[harmonic transition-state theory on RPBE//rev-vdW-DF2] reaction Rh(hfac)(CO)2* + H* → Rh(CO)2* + Hhfac* on Rh(111) precovered with 7.6 H per nm², 1.57 nm² cell, Hhfac: hexafluoroacetylacetone (enol), hfac: hexafluoroacetylacetonate (remark: the barrier may be too low, as DFT didn't follow the whole path; DFT didn't follow the whole path; may be too fast, as any rise to the separated fragments isn't counted): log10 of the forward rate constant in s⁻¹ (200 °C, per site at unit coverages) = 4.4, log10 of the forward rate constant in s⁻¹ (300 °C, per site at unit coverages) = 6.1, log10 of the forward rate constant in s⁻¹ (400 °C, per site at unit coverages) = 7.2
[harmonic transition-state theory on rev-vdW-DF2] the reaction Mo((CH3)3CN)2Cl2* → Mo(CH3C(CH2)(CH3)N)((CH3)3CN)Cl2* + H* on Mo(110) precovered with 6.8 Cl per nm², 1.75 nm² cell (remark: this method missed its lab check on clean surfaces' barriers; a ligand has nearly left the adsorbed molecule; may be too fast, as any rise to the separated fragments isn't counted): log10 of the forward rate constant in s⁻¹ (200 °C) = 3.8, log10 of the forward rate constant in s⁻¹ (300 °C) = 5.3, log10 of the forward rate constant in s⁻¹ (400 °C) = 6.4